Calculations on an O atom (bonded to 3 In; 2.81 Å from the defect) at an O vacancy holding one H (charge +1; as H on metal; the missing O was bonded to 3 In and 1 Ga; nearest metals Ga at 1.9 Å, In at 2.2 Å, In at 2.4 Å, In at 2.5 Å and Ga at 3.4 Å) in amorphous InGaZnO_x (In/Ga/Zn molar ratio 2/1/2) with HSE06 on r2SCAN geometries (remark: such values missed their lab check; a learned potential made the glass) yield a ¹⁷O quadrupolar coupling constant C_Q of -4.41 MHz.

With r2SCAN meta-GGA, we obtain for an O atom (bonded to 1 In, 1 Ga and 1 Zn; 2.95 Å from the defect) at an O vacancy holding one H (charge -1; as H on metal; the missing O was bonded to 2 Ga and 1 Zn; nearest metals Ga at 1.9 Å, Zn at 2.1 Å, Ga at 2.7 Å, Ga at 3.1 Å and Zn at 3.4 Å) in a-InGaZnO4 (remark: not checked against measurements; a learned potential made the glass; it may ionize in a larger cell; metals trap two of the electrons, and in HSE06 such forms are almost never as stable as charge +1; without the cell's charged background, about 0.2 eV higher per unit of positive charge; with the core hole its sign may differ) an O 1s XPS binding energy shift (initial-state approximation) referenced to the mean of all O sites in the defect-free film of -0.40 eV and an O 1s binding energy shift in the initial-state approximation, relative to the same atom without the defect of -0.11 eV.

Calculations on an interstitial H atom complexed with an interstitial H atom in monoclinic zirconia (charge +1, spin 1/2, about C1 symmetry, nucleus: Zr with 7 O at 2.05 to 2.29 Å, 3.32 Å from the atom with the most spin) with PBEsol on HSE06 geometries (remark: this charge is never the stable one) yield a Voronoi spin population of the atom of 0.051 electrons.

With r2SCAN meta-GGA, we obtain for an O vacancy (charge +2) in amorphous In-Ga-Zn oxide (In:Ga:Zn = 2:1:1) (remark: not checked against measurements; a learned potential made the glass; without the cell's charged background, about 0.2 eV higher per unit of positive charge; with the core hole its sign may differ; some sites aren't minima in HSE06; some sites include a lasting rearrangement of the glass) an O 1s core-level shift ΔE_B in the initial-state approximation, averaged over all O within 4 Å of the defect and referenced to those atoms without the defect (mean value for 26 sites) of 0.17 eV, an initial-state O 1s binding energy shift (averaged over O atoms within 4 Å of the defect, relative to the same atoms in the defect-free structure, minimum of 26 sites) of -0.26 eV and an initial-state O 1s BE shift (avg. over O within 4 Å of the defect vs. same atoms without it, max. of 26 sites) of 0.47 eV.

With PBEsol ΔSCF on r2SCAN+rVV10 geometries, we obtain for a C atom (bonded to 2 H and C; one of 2 alike) of gaseous 1,3-butadiene (molecule in isolation) a C 1s XPS binding energy on the vacuum scale with single-line experimental calibration of 290.19 eV and a XPS chemical shift of C 1s vs. C bonded to 4 H in CH4(g) of -0.65 eV.

Calculations on a substitutional N impurity at the O site in hafnium oxide (HfO2) (space group P4_2/nmc, tetragonal) with r2SCAN with HSE06 band edges (remark: the host's gap may be too narrow; this method missed its lab check) yield a (1+/1-) charge transition level above the VBM of 2.25 eV and a (1+/1-) charge transition level below the CBM of 4.11 eV.

Calculations on a free-standing (010) slab of monoclinic (P21/c) Hf0.5Zr0.5O2 with 6 cation layers (alternating Hf and Zr planes, 1 HCl adsorbed per 27 Å² cell on each surface) with PBEsol on r2SCAN+rVV10 geometries (remark: not checked against measurements) yield a surface energy σ (mean of both faces, relative to the crystal and free HCl at 0 K) of 0.68 J m-2, a relative energy (references: bulk monoclinic P21/c and free HCl, 0 K) of 188.5 meV per cation and a mean HCl uptake energy per molecule, relative to the adsorbate-free film (negative if downhill) of -1.183 eV.

Calculations on a substitutional Ca impurity at the Si site in zinc-blende Ge0.5Si0.5 (ordered host, charge-neutral defect with calcium relaxed off-center, defect density 1E20/cm³) with r2SCAN + T-matrix and Boltzmann transport (remark: this method missed its lab check; rough, as its electronic state depends on the k-points; the real, disordered material conducts heat much less well; rough, as an atom is too loosely held to be harmonic; sensitive to a small gap between the defect's levels) yield a mean phonon-defect scattering rate τ⁻¹ at 0.5 THz from the mass perturbation V_M alone of 0.00026 ns⁻¹, a mean phonon-defect scattering rate τ⁻¹ at 1 THz from the mass perturbation V_M alone of 0.0045 ns⁻¹, a mean phonon-defect scattering rate τ⁻¹ at 1.5 THz from the mass perturbation V_M alone of 0.027 ns⁻¹, a mean phonon-defect scattering rate τ⁻¹ at 2 THz from the mass perturbation V_M alone of 0.12 ns⁻¹, a mean phonon-defect scattering rate τ⁻¹ at 3 THz from the mass perturbation V_M alone of 1.5 ns⁻¹ and a mean phonon-defect scattering rate τ⁻¹ at 4 THz from the mass perturbation V_M alone of 1.2 ns⁻¹.

Calculations on O vacancy in a-Ga2O3 (sample #3, 180 atoms) with HSE06 + transition-state theory with r2SCAN prefactors (remark: a learned potential made the glass; not checked against measurements) yield an Arrhenius activation energy of the defect diffusivity (q = +2, 100–400 °C) of 1.57 eV and a lg(D_0 / cm² s⁻¹), charge state +2, Arrhenius fit over 100–400 °C of -2.2.

Calculations on an isolated neutral Na–Xe atom pair (sign convention: + for a positive Xe end, state: lowest found) with scalar-relativistic r2SCAN yield a μ at 2 Å separation of 3.45 D, a μ at 2.2 Å separation of 3.55 D, a μ at 2.4 Å separation of 3.49 D, a μ at 2.6 Å separation of 3.28 D, a μ at 2.8 Å separation of 2.94 D and a μ at 3 Å separation of 2.54 D.

Calculations on Ir(C2H5)F5 adsorbed on the Al/Ir-terminated IrAl(110) surface with rev-vdW-DF2 yield a shortest adsorbate-to-substrate F–Al bond distance of 1.74 Å, a shortest adsorbate-to-substrate F–Ir bond distance of 2.26 Å, a d(Ir–C) in the adsorbate of 2.04 Å, an intra-adsorbate C–C bond length of 1.52 Å and a maximum Ir-F bond length within the adsorbate of 2.36 Å.

With HSE06 hybrid DFT, we obtain for a substitutional Zn impurity at the In site complexed with a vacancy on the In sublattice in bixbyite indium oxide (space group Ia-3, cubic) (charge -1, spin 1/2, on the In site with 6 O at a mean 2.18 Å and the In site with 6 O at a mean 2.19 Å, about C1 symmetry, nucleus: Zn with 5 O at 2.04 to 2.17 Å, part of the defect, 2.73 Å from the atom with the most spin) a ⁶⁷Zn quadrupolar coupling constant C_Q of 17.0 MHz, a η_Q of 0.14, a Voronoi spin population of the atom of 0.001 electrons, a site-projected net spin of s character (PAW sphere) of -0.001 electrons and an atomic d spin population ρ_d (PAW sphere) of 0.001 electrons.